First-principles data

InGaN2 (space group P3m1), -4.5% uniaxial strain along [1-100] by DFT-PBE => V/N 14 Å³ per atom